First-principles data

1. WMoS2Se2 (space group Pm), sheet, 1 layer: rev-vdW-DF2 formation energy -0.7 eV per atom